Calculated properties

r2SCAN+rVV10 predicts that CaLa12Ni6 in Im-3 has a heat of formation of -0.16 eV per atom. HSE06 gives trigonal Ca₂₄Ru₅VO₃₆ in P3̄ a heat of formation of -2.57 eV per atom. r²SCAN gives trigonal Rb₂In₄O₇ in P3̄1m a heat of formation of -1.77 eV per atom. PBEsol gives YPd2Sn in Fm-3m a heat of formation of -0.90 eV per atom.